Calculated properties

formula & space group & case & functional & remark & result \\
\hline
hydroxylated (0001) surface of α-Al2O3 with a bridging OH density of 15.3 nm⁻² & - & F atom (in F3Mo; bonded to Mo; accepting an H bond from O; one of 3 alike) of the adsorbed product of the step O-H* + (O)2MoF4* → (O)3MoF3* + HF (earlier: MoF6 binds at O-H and loses F as HF, then the grafted group loses F as HF to another O-H), surface concentration Γ = 0.73 nm⁻² & r2SCAN on r2SCAN+rVV10 geometries & the product may have lower forms & Bader charge of F (ground state) -0.68 e; Bader charge of F (with the core hole, counting its charge) 0.01 e; adsorbate's gain of Bader electrons with the core hole (which overstates the charge transfer) 0.40; range of the initial-state F 1s shifts over the like atoms (highest less lowest) 0.31 eV \\
α-cristobalite SiO2(101) with 4.9 single silanols per nm² & - & reaction O-InMe2* + O3 → O-InMe(CH2-OOOH)* (oxidant's insertion; following O-H* + InMe3 → O-InMe2* + CH4; the grafted In is bonded to one O and one OH of the surface), 1.63 nm² cell & HSE06-D3(BJ)//r2SCAN+rVV10 & not checked against measurements; an electron probably moves on adsorption; one determinant describes ozone poorly; the surface has already gained unpaired spins & activation barrier (from the adsorbed state) 1.01 eV; overall barrier (largest rise from any state to a later one) 1.01 eV \\
regular Si-O bond near the interface of SiO2 on the polar faces of 4H-SiC & - & 0.1 Å into the amorphous SiO2 from interface 1, the Si face, (0001), of 4H-SiC against SiO2, total charge 0, reaction: Si-O + H2O → Si-OH + H-O & RPBE & one path at one site in one model; the bonds that change differ from those named; not checked against measurements & reaction energy (final less initial state) 4.79 eV \\
transformation of HF plus Si(NH2)3(NHSiF3) into SiF3(NH2) plus SiF(NH2)3 under aqueous conditions & - & purely implicit solvation in pure water, undissociated molecules at 1 M & DLPNO-CCSD(T)/CBS//B3LYP-D4 plus ωB97M-V/SMD solvation & checked against only a few measurements; the continuum hydrates HF too weakly & Gibbs energy of reaction at 25 °C -83.6 kJ/mol \\
Si dangling-bond defect of the N_2O≡Si type near the interface of Si2N2O on Si(001) & - & 3.5 Å into the amorphous Si2N2O from interface 1, total charge 0, reaction: Si-H + H′2 → Si-H′ + HH′ & DFT-HSE06 & one path at one site in one model; not checked against measurements & energy of the initial state relative to the neutral passivated site alone and H2 in the gas 0.84 eV; energy of the transition state relative to the neutral passivated site alone and H2 in the gas 2.85 eV; energy of the final state relative to the neutral passivated site alone and H2 in the gas 0.27 eV \\
NF3 adsorbed on the clean RuAl(110) surface & - & non-dissociative adsorption, θ = 1.00 nm⁻² & r2SCAN+rVV10 & at best metastable, as a reacted form is lower in r2SCAN+rVV10 & shortest bond from adsorbate N to surface Ru 2.01 Å; largest change in F-N bond length on adsorption 0.070 Å \\
gas-phase dissociation Ru(CO)3(CNMe) → Ru(CO)2(CNMe) + CO & - & CNMe: methyl isocyanide & r2SCAN-D4//ωB97X-D3(BJ) & not checked against measurements & bond dissociation energy at 0 K 2.03 eV \\
the gas-phase dissociative electron attachment e⁻ + MoCl(NCMe) → MoCl⁻ + MeCN & - & NCMe: acetonitrile & PBE0-D3(BJ)//ωB97X-D3(BJ) & not checked against measurements; a ground state's spin is unsure & thermochemical threshold energy at 0 K 0.35 eV \\
4H-carborundum & P6_3mc & complex of nitrogen at the carbon position and a fluorine interstitial, 4H polytype, charge +1, spin 1/2, on the quasi-cubic site of C, about Cs symmetry, nucleus: Si with 1 N at 1.79 Å and 3 C at 1.86 to 1.88 Å, 1.79 Å from the atom with the most spin, mean of 2 alike & PBEsol on HSE06 geometries & this charge is never the stable one & net spin on the atom (in its Voronoi cell) 0.007 electrons \\
the reaction CCO* → C2* + O* on Mo(111) & - & - & rev-vdW-DF2 & not checked against measurements & reaction energy (each species adsorbed separately) -1.10 eV \\
activated complex in the gas-phase protolytic reaction between SiH(CH3)3 and HI that yields SiHI(CH3)2 and CH4 & - & on the S = 0 spin surface & ωB97X-D3(BJ) & - & magnitude of the imaginary frequency 258 cm-1; Si-H distance (additional bond between the two reactants) 1.85 Å; Si-H Mayer bond order (additional bond between the two reactants) 0.18; total Hirshfeld charge on the first reactant's atoms 0.39 e \\
low-density amorphous InGaZnO4 (5.24 g/cm³) & - & Ga atom (with a share of the trapped electrons; neighbours O at 1.84, 1.87 and 1.99 Å; nearest metal Ga at 2.57 Å; 1.45 Å from the defect) at an O vacancy (charge 0; the missing O was bonded to 2 Ga and 1 Zn; nearest metals Ga at 1.4 Å, Ga at 1.6 Å, Zn at 2.2 Å, Ga at 3.3 Å and In at 3.3 Å) & DFT-r2SCAN & a learned potential made the glass & gain of s electrons in the atom's sphere (relative to the same atom without the defect) 0.07 \\
SiH3(NEt2) adsorbed on bare Co(0001) & - & non-dissociative adsorption, θ = 1.19 nm⁻² & r2SCAN+rVV10 & partly dissociated, with a bond stretched by over 18%; at best metastable, as a reacted form is lower in r2SCAN+rVV10 & net Bader charge on the adsorbate -0.14 e; work function change on adsorption -1.35 eV; magnitude of the adsorbate's Hirshfeld spin moment 0.08 μB \\
CH3NH2* dissociation into CH3* + NH2* on the nitrogen-terminated (10-11) surface of ε-TaN & - & - & harmonic transition-state theory on rev-vdW-DF2 & this method missed its lab check on barriers & log10 of the forward rate constant in s⁻¹ (200 °C) -3.3; log10 of the forward rate constant in s⁻¹ (300 °C) -0.5; log10 of the forward rate constant in s⁻¹ (400 °C) 1.5; log10 of the backward rate constant in s⁻¹ (300 °C, per site at unit coverages) -13.9; log10 of the reaction probability per collision from the gas (300 °C) -1.3 \\
two-atom system of uncharged Ge and Sb in free space & - & lowest electronic state obtained, classical binary collision, repulsive part of the potential only, energy in the centre-of-mass frame & scalar-relativistic PBE0 & not checked against measurements & momentum-transfer cross section (at 100 eV) 4.60 Å²; momentum-transfer cross section (at 300 eV) 2.95 Å²; momentum-transfer cross section (at 1000 eV) 1.66 Å²; momentum-transfer cross section (at 3000 eV) 0.866 Å² \\
one Mn atom on free-standing graphene with a divacancy whose 4 rim atoms each carry one H & - & - & HSE06+rVV10 on r2SCAN+rVV10 geometries & not checked against measurements; a trap on the path costs more to leave; assumes that the spin changes freely & barrier to pass through the sheet from where it lands 0.85 eV \\